First-principles data

When one O2 molecule on free-standing monolayer h-BN with a six-atom hole (one ring) whose 6 rim atoms each carry one H (dissociated and chemisorbed) is calculated with r2SCAN+rVV10 (remark: bonds of the sheet break open; the molecule pulls one of the sheet's atoms from its place; one such state, which may not be the lowest), the distance of its centre of mass from the sheet's mid-plane is 0.00 Å, the lateral distance of its centre of mass from the defect's centre is 0.89 Å, the Bader charge of the molecule's atoms together is -2.87 e, the shortest distance from the molecule's O to the sheet's B is 1.38 Å, the shortest distance from the molecule's O to the sheet's H is 0.97 Å and the O-O distance between the molecule's formerly bonded atoms is 3.643 Å.